Calculated properties

bare Mo(110) surface, surface Mo atom (bonded to 10 Mo, and to Cl and Ti of the adsorbate; 0.1 Å below the adsorbate-free surface's top heavy atom; one of 2 alike) beside intact adsorbed TiCl4, coverage = 0.89/nm2; RPBE ΔSCF on r²SCAN+rVV10 geometries (remark: its lab check passed, but had no case like this; partly dissociated, with a bond stretched by over 18%; at best metastable, as a reacted form is lower); core-level Mo 3d5/2 binding energy (from the Fermi level, calibrated to one measured line): 227.54 eV; core-level Mo 3d5/2 binding-energy shift (relative to the substrate's own line): -0.35 eV